Computed values

orthorhombic Mo1 W1 in #65
functional: r²SCAN
theoretical density: 14.66 g/cm³
nearest-neighbor distance averaged over all atoms: 2.738 Å
lattice parameter a: 3.164 Å
b lattice parameter: 4.482 Å
unit cell dimension c: 4.470 Å
average distance from the W site to its 8 nearest neighbors: 2.741 Å

LaMgAuAg in R3m
functional: r²SCAN
theoretical density: 8.209 g/cm³
nearest-neighbor distance averaged over all atoms: 2.904 Å
lattice parameter a: 4.776 Å
unit cell dimension c: 14.38 Å
average distance from the La site to its 14 nearest neighbors: 3.395 Å